Calculated properties

GFN1-xTB (tight binding) gives brookite titanium dioxide (Pbca, orthorhombic) (uniaxial strain ∥ [001]: -3%) (remark: doubtful) a hole mass (harmonic mean over directions) of 2.216 m_e. In the lab, unstrained TiO2 (anatase, I41/amd) shows a hole mass of 0.8 m_e.